We ran r2SCAN+rVV10 on RbHI2 in C2/c (remark: without LO-TO splitting) and found that its highest optical phonon frequency at Γ is 859 1/cm.